First-principles data

Formula	Space group	Functional	Result
Ba9Mg4H	I4/m, tetragonal	r2SCAN	closest Ba–H contact distance 2.98 Å; closest Ba–Mg contact distance 3.74 Å
Ca3In2O6	Pmc21	r2SCAN	conduction-band effective mass 0.38 m_0
C22H24N2O6	P-1	r2SCAN+rVV10	K0 16 GPa
KCuBr3	P2_1/c, monoclinic	r2SCAN+rVV10	E_f -1.05 eV per atom
Pd6Au2Sn	P4_2/mnm, tetragonal	r2SCAN	density of states at the Fermi level with spin-orbit coupling 0.42 per eV per atom
Tl2RhS3	P2_1/m, monoclinic	r2SCAN	volume per atom 22.0 A^3/atom
Na2ZnV2O7	P-42_1m, tetragonal	r2SCAN	energy above the ground-state hull 12 meV/atom; cohesive energy 5.08 eV per atom; theoretical density 3.14 g cm⁻³
Y3IrPt2Sn3	P-62m, hexagonal	r2SCAN	abs. cross section per particle volume (small sphere in water, 400–700 nm) 11 μm²/μm³; abs. cross section per particle volume (small sphere in water, 700–1350 nm) 4.7 μm²/μm³
La4IrAg3	P4/mmm	r2SCAN	abs. cross section per particle volume (small sphere in water, 400–700 nm) 21 μm²/μm³; abs. cross section per particle volume (small sphere in water, 700–1350 nm) 8.5 μm²/μm³
Sr2Ir5B4	Fmmm, orthorhombic	r2SCAN	K0 193 GPa
A-site-ordered perovskite EuCu3Fe4O12	-	r2SCAN+U	principal component of the electric field gradient at the copper site -13.2 ×10²¹ V/m²; Cu quadrupolar asymmetry parameter ηQ 0.27; abs(CQ) for Cu 70.2 MHz; maximum copper nuclear quadrupole resonance (NQR) frequency 35.5 MHz; principal component of the electric field gradient at the iron site -0.77 ×10²¹ V/m²; Fe quadrupolar asymmetry parameter ηQ 0.91
Sr2AgZnF8	P-1, triclinic	r2SCAN	Pugh's ratio B/G 1.93; longitudinal elastic wave velocity (vl) 4.30 km/s; sound velocity vT (shear mode) 2.38 km/s; average elastic wave velocity vm 2.65 km/s; Debye temperature 321 K; κL,min 0.83 W/m·K
Ba2AlWO6	I4/mmm, tetragonal	r2SCAN+U shifted to the HSE06 gap	calculated absorption edge offset above Eg 1.57 eV; direct optical absorption onset E_onset at 10 μm⁻¹ 2.92 eV; direct absorption coefficient at 589 nm 0.054 per μm; theoretical maximum power conversion efficiency of a 0.5 μm thick solar cell from direct absorption 3.3 %
Rb3Gd(BO3)2	P-3m1, trigonal	r2SCAN	energy above the ground-state hull 0.0 meV/atom; cohesive energy 5.60 eV per atom; theoretical density 4.49 g cm⁻³
MgZrRuIr	F-43m	r2SCAN	density of states at the Fermi level 0.60 per eV per atom
YRh2In	P4/mmm, tetragonal	r2SCAN	Fermi-level DOS projected onto Y 4d orbitals (per eV per Y atom) 0.44; Fermi-level DOS projected onto Rh 4d orbitals (per eV per Rh atom) 0.54; Fermi-level DOS projected onto In 5s orbitals (per eV per In atom) 0.025; Fermi-level DOS projected onto In 5p orbitals (per eV per In atom) 0.29
C2H5NaO6P2Zn	P21/c	r2SCAN+rVV10	elastic tensor component C44 21.7 GPa; elastic tensor component C55 25.0 GPa; elastic tensor component C66 22.4 GPa; elastic tensor component C15 7.8 GPa; elastic tensor component C25 5.1 GPa; elastic tensor component C35 5.7 GPa
Pt2IrTe6	P-31m, trigonal	r2SCAN+rVV10	volume per atom 24.7 A^3/atom
LuVO3 perovskite	-	r2SCAN+U	abs(CQ) for V 8.29 MHz; maximum vanadium nuclear quadrupole resonance (NQR) frequency 1.74 MHz
Ca2Ti6O11N2	Cm, monoclinic	r2SCAN	elastic tensor component C46 15.4 GPa
Ni3PtSi2	P4mm, tetragonal	r2SCAN	ε2 at 0.5 eV excluding the intraband (Drude) term 36; ε2 at 0.75 eV excluding the intraband (Drude) term 30; ε2 at 1 eV excluding the intraband (Drude) term 32; ε2 at 1.25 eV excluding the intraband (Drude) term 39; ε2 at 1.5 eV excluding the intraband (Drude) term 25; ε2 at 2 eV excluding the intraband (Drude) term 21
Nb2Pd9Au	P4/mmm	r2SCAN	E_f -0.36 eV per atom
CdSc2Se4	Fd-3m, cubic	r2SCAN+rVV10	volume per atom 25.3 A^3/atom
RhSBr	C2/m, monoclinic	r2SCAN+rVV10	E_f -0.58 eV per atom
TiCu4Al	Cmmm, orthorhombic	r2SCAN	Bader partial charge averaged over Ti sites 1.38 e; Bader partial charge averaged over Cu sites -0.72 e; Bader partial charge averaged over Al sites 1.51 e
Ti4Ru5Sn	P4/mmm	r2SCAN	mean Ti Bader volume 9.1 Å³; mean Ru Bader volume 19.2 Å³; mean Sn Bader volume 15.2 Å³
RhPdGa2	P4/mmm	r2SCAN	Re εr at 633 nm wavelength 0.28; optical dielectric constant (imaginary part, 633 nm) 11
Y2Au4GaAl3	P-4m2, tetragonal	r2SCAN	Bader partial charge averaged over Y sites 1.78 e; Bader partial charge averaged over Au sites -2.23 e; Bader partial charge averaged over Ga sites 0.28 e; Bader partial charge averaged over Al sites 1.70 e
Nb4InB2As	P-6m2, hexagonal	r2SCAN	Re εr at 633 nm wavelength 7.4; optical dielectric constant (imaginary part, 633 nm) 18
PtInAl	Pnma, orthorhombic	r2SCAN	unscreened Drude plasma frequency ħω_p 5.50 eV; smallest principal Drude plasma energy ħω_p 4.98 eV; energy of the lowest plasmon mode 15.20 eV; localised surface plasmon Q factor (−ε1/ε2) for 633 nm light 0.45; opaque-surface solar absorptance α_sol 32 %; T_lum (film thickness 10 nm) 26 %
Sc2Mg7	P-31m	r2SCAN	Fermi-level DOS projected onto Sc 3d orbitals (per eV per Sc atom) 1.29
Rb2Ga2Se3	C2/m, monoclinic	r2SCAN+rVV10 shifted to the HSE06 gap	na(589 nm) 2.52; refractive index along the b axis at 589 nm 2.52; index of refraction at 589 nm for light polarized perpendicular to the ab-plane 2.71